DFT results

[PBEsol+D3(BJ)-ATM] Rh₄Mo (space group I4/mmm): ΔHf = -0.1 eV/atom
[HSE06] NbMo5 (space group Cmmm): ΔHf = -0.1 eV/atom
[r2SCAN] IrW₄Ti₅ (space group P4/mmm): ΔHf = -0.1 eV/atom
[r2SCAN] NbAs2 (space group C2/m), started as C2: ΔHf = -0.6 eV/atom
[LDA] CaSr₅O₆ (space group C2/m) (remark: doubtful: it includes the strain energy of another functional's geometry): ΔHf = -3.3 eV/atom
[HSE06] Ti4FeRh (space group P4/mmm) (remark: doubtful: it includes the strain energy of another functional's geometry): ΔHf = -0.3 eV/atom
[HSE06] BeNa₂GeP₂ (space group P3m1): ΔHf = -0.4 eV/atom
[MACE-MPA-0 (machine-learned potential)] PbAlAgO₄ (space group I-4): ΔHf = -1.4 eV/atom
[r2SCAN] Zn₃Cu₂Pt₃ (space group Immm): ΔHf = -0.4 eV/atom
[HSE06] BiRh₄P₃S₄ (space group P1), P1 ordering, 42% unlike pairs: ΔHf = -0.8 eV/atom
[rev-vdW-DF2] W2MoGe2Si4 (space group Fmm2): ΔHf = -0.2 eV/atom
[MACE-MPA-0 (machine-learned potential)] Ga2Al2PAs3 (space group P3m1): ΔHf = -0.4 eV/atom